First-principles data

r²SCAN molecular dynamics gives the recoil ejection of CuS from the surface of copper (111) (clean starting surface, added sulfur coverage 1.5 nm⁻²) (outward normal recoil on the CuS moiety as a whole, bridging ligands shared with neighbours included, surface coordination 9 Cu-Cu/2 S-Cu, Cu 1.60 Å down from the highest atom, 0.66 nm² surface cell, 0 K, 9.019 eV, one trajectory) an attractive force drawing CuS back to the surface after 13.61 fs of 2.57 eV/Å, an attractive force drawing CuS back to the surface after 26.54 fs of 2.93 eV/Å, an attractive force drawing CuS back to the surface after 39.99 fs of 2.61 eV/Å, an attractive force drawing CuS back to the surface after 57.45 fs of 2.14 eV/Å, an attractive force drawing CuS back to the surface after 74.33 fs of 1.89 eV/Å and an attractive force drawing CuS back to the surface after 95.02 fs of 1.10 eV/Å.
PBEsol on HSE06 geometries predicts that Hf-site Ti in ferroelectric orthorhombic HfO2 (charge -2, spin 1, about C1 symmetry, nucleus: O with 3 Hf at 2.11 to 2.17 Å and 1 Ti at 2.19 Å, 2.19 Å from the atom with the most spin) (remark: the electron may be partly the host's own) has an isotropic part of the ¹⁷O hyperfine tensor of 2.34 MHz, an anisotropic part b of the ¹⁷O hyperfine interaction (A∥ = a_iso + 2b) of 0.67 MHz, an eQV_zz/h at the ¹⁷O nucleus of -1.13 MHz and a Voronoi spin population of the atom of 0.031 electrons.
DFT-r2SCAN gives an In atom (bonded to 5 O; 3.64 Å from the defect) at interstitial H (charge -1; as H on metal; nearest metals Ga at 1.7 Å, In at 1.9 Å, Zn at 2.8 Å, Zn at 2.9 Å and Zn at 3.2 Å) in a-In–Ga–Zn–O with cation ratio In:Ga:Zn = 1:1:2 (remark: not checked against measurements; a learned potential made the glass; usually not the lowest form at this charge; without the cell's charged background, about 0.2 eV higher per unit of positive charge; with the core hole its sign may differ) an In 1s binding energy shift without final-state effects, relative to the In average in the defect-free film of 0.14 eV and an initial-state chemical shift of the In 1s XPS binding energy from the same atom's defect-free value of -0.16 eV.
harmonic transition-state theory on rev-vdW-DF2 gives the reaction Ru(Me-amd)2(CO)2* → Ru(Me-amd)(CO)2* + Me-amd* on Ru(10-15) precovered with 5.9 NH per nm² (1.69 nm² cell, Me-amd: N,N'-dimethylacetamidinate) (remark: this method missed its lab check on clean surfaces' barriers; the layer rearranges into a higher form than its reference, and a lower one may exist; the search may have missed a lower arrangement of the layer; may be too fast, as any rise to the separated fragments isn't counted) a base-10 logarithm of the forward reaction rate constant in s⁻¹ at 200 °C of 9.1, a base-10 logarithm of the forward reaction rate constant in s⁻¹ at 300 °C of 9.8, a base-10 logarithm of the forward reaction rate constant in s⁻¹ at 400 °C of 10.2 and a log10(reaction probability per collision from the gas) at 300 °C, site blocking by the layer ignored of 0.0.
DFT-HSE06 predicts that Si-site B paired with O-site F in hafnon (HfO4Si) (charge +1, spin 1/2, about Cs symmetry, nucleus: F with 2 Hf at 2.10 to 2.23 Å, 1 B at 2.23 Å and 1 O at 2.39 Å, part of the defect, 2.42 Å from the atom with the most spin) (remark: in a test radical the isotropic part was over 25% off the all-electron value) has a Fermi contact hyperfine constant for ¹⁹F of -18.0 MHz and an anisotropic hf coupling A_aniso of ¹⁹F (A∥ = A_iso + 2A_aniso) of -2.00 MHz.
DFT-PBEsol gives the band of the rock of CH3 bonded to C (the highest in wavenumber of 3 such; one mode per cell) at the reacting site after the step O-SiMe3* + AlMe2(OiPr) → O-AlMe(OiPr)* + SiMe4 (earlier: SiMe3(NMe2) binds at O-H and loses NMe2 as HNMe2) on α-cristobalite SiO2(101) with 4.9 single silanols per nm² (1.6 nm² cell) (remark: not checked against measurements; the product may have lower forms; rough, from few k-points) an absolute IR intensity A per cell (E ∥ surface, both directions summed) of 44 km/mol.
rev-vdW-DF2//r²SCAN+rVV10 gives the reaction Ga* + 3 F* + 3 HCOOH(g) → Ga(HCOO)3(g) + 3 HF(g) at the added Ga atom (originally bonded to 6 F) on GaF3(01-12) with an extra GaF3 formula unit (2.01 nm² slab cell) (remark: r2SCAN+rVV10 missed its lab check on which materials etch) an overall reaction energy per atom removed of 1.63 eV.
DFT-r2SCAN predicts that Zn substituting for Zr in amorphous Ru50Zr50 (avg. over sites) (remark: this method missed its lab check; a learned potential made the glass; only 1 site gave a value; sites were chosen for an easy hop of the host's atom) has a vacancy-mechanism activation energy referenced to Zr self-diffusion, ΔEm − Eb with Eb positive for attraction of -0.03 eV.
PW6B95-D3(BJ)//ωB97X-D3(BJ) gives the product complex of the gas-phase ligand exchange Sn(C2H5)Cl3 + Zn(C2H5)2 → Sn(C2H5)2Cl2 + Zn(C2H5)Cl (singlet) (remark: not checked against measurements) an enthalpy change from the free reactants at 298 K of -133.3 kJ/mol.
LDA on r²SCAN+rVV10 geometries gives a Pca2_1 ZrO2 (100) slab in vacuum (6 cation layers) (polarization along c, 1×2 supercell, unpassivated, 1 Hf on Zr sites per 51 Å², in the central layers) (remark: not checked against measurements; the doped film is only metastable) a solution energy (taking up monoclinic HfO2 and giving off monoclinic ZrO2) of 0.028 eV per Hf and a doping-induced change in vacuum-level offset (absolute value) of 0.02 eV.
PBEsol on HSE06 geometries predicts that a substitutional Bi atom in Si (charge 0, spin 1/2, about Td symmetry, nucleus: Si with 4 Si at 2.36 Å, 3.86 Å from the atom with the most spin, mean of 12 alike) (remark: the cell is far too small for this state; the isotropic part lacks core polarization) has a ²⁹Si a_iso of 0.03 MHz and a ²⁹Si anisotropic hyperfine parameter b (with A∥ = a + 2b) of -0.52 MHz.
LAK on r²SCAN geometries predicts that an O atom (bonded to 3 Ga; 3.29 Å from the defect) at an O vacancy holding one H (charge -1; as H on metal; the missing O was bonded to 3 Ga; nearest metals Ga at 1.8 Å, Ga at 1.8 Å, Ga at 2.0 Å, Ga at 3.3 Å and Ga at 3.6 Å) in amorphous In-Ga oxide (In:Ga = 1:5) (remark: such values missed their lab check; a learned potential made the glass; metals trap two of the electrons, and in HSE06 such forms are almost never as stable as charge +1) has a ¹⁷O QCC (C_Q) of 3.89 MHz.
RPBE//rev-vdW-DF2 gives the splitting of surface-bound Si3H8 into adsorbed SiH3SiH2SiH2 and one hydrogen adatom on the silicon-terminated (110) face of Mo3Si precovered with 8.9 chlorine atoms per square nanometer (slab cell with a surface area of 1.35 nm²) (remark: the barrier may be too high, as the path starts above the reactants' lowest state; the saddle has no imaginary mode on a rigid slab; the layer rearranges into a higher form than its reference, and a lower one may exist; the barrier may be too low, as DFT didn't follow the whole path; it binds differently on the clean surface) a ΔΔE_TS (covered − clean, each vs. gas phase) of 3.55 eV.
r²SCAN with HSE06 band edges predicts that an interstitial H atom in ordered In0.25Al0.75P (P-43m, no. 215) (ordered alloy, chemical potentials referenced to the elemental phases) (remark: a lower state may be missing; not checked against measurements) has an E_form (EF at midgap) of 1.29 eV and an equilibrium charge state for a mid-gap Fermi level of 1 e.
DFT-r2SCAN predicts that an extra Ni atom in amorphous Si2N2O (charge 0, mean over cells' lowest sites) (remark: not checked against measurements; a learned potential made the glass) has an insertion energy relative to bulk Ni of 1.37 eV and a solution energy relative to a free nickel atom of -3.22 eV.
r²SCAN+rVV10 on rev-vdW-DF2 geometries gives an ordered monolayer of the thiol C4H10S (R-SH → RS* + ½ H2, R = butyl) on bare Al(111) (remark: not checked against measurements; a thicker slab binds a little more weakly; a small difference, which magnifies errors) a reaction energy per additional molecule as coverage goes from 3.63 to 4.15 nm⁻² (negative if favourable) of -0.9 eV and a reaction energy per additional molecule as coverage goes from 4.15 to 4.84 nm⁻² (negative if favourable) of -1.2 eV.